Simulation summary

With r2SCAN+rVV10//rev-vdW-DF2, we obtain for Al(CH3CH(CH2)CH3)2Cp adsorbed on Al-terminated D023-ZrAl3(110) (remark: the same calculation in rev-vdW-DF2 missed its lab check on binding energies; some starts fell apart, so it may be short-lived) a G_ads (harmonic), 10 Pa, 200 °C of 0.12 eV, a G_ads (harmonic), 10 Pa, 300 °C of 0.43 eV and a G_ads (harmonic), 10 Pa, 400 °C of 0.72 eV. Calculations on Pd migration by the vacancy mechanism in RuTi [Pm-3m] (on Ru's site, paired with a vacancy of Ru) with r2SCAN meta-GGA (remark: not checked against measurements) yield a solute–vacancy binding energy (positive = attractive) of 0.23 eV. Calculations on *AlH(CH3)2 → *AlH(CH3) + *CH3 on RhAl(110) (Al/Rh-terminated, Rh precoverage 15.8 nm⁻²) (lateral cell area: 1.01 nm²) with rev-vdW-DF2 (remark: this method missed its lab check on clean surfaces' barriers; a bond is so stretched that an adsorbate may be little more than its pieces; a pose with a barely broken bond is lower; an adsorbed state may be short-lived; the barrier may be far too high, as the top wasn't joined to the reactant; no saddle, as the path falls straight to the products) yield an energy of the highest point on the proposed reaction path with respect to the isolated adsorbed products of 0.73 eV. With RPBE//rev-vdW-DF2, we obtain for the reaction N(CH3)2* → CH3NCH2* + H* on Si-terminated NbSi2(10-12) precovered with 5.9 C per nm² (1.53 nm² cell) (remark: the surface itself rearranges; the layer rearranges into a lower form than its reference; the layer has a lower arrangement that the search missed; counts from the reactant's rearranged layer; the top may be too high, as its layer is in a higher form than the reactant's; the search may have missed a lower arrangement of the layer; the layer is metastable; a lower path, on which other bonds change too, may exist; the barrier may be too low, as DFT didn't follow the whole path) an activation energy (Ea) relative to the adsorbed reactant state of 1.49 eV.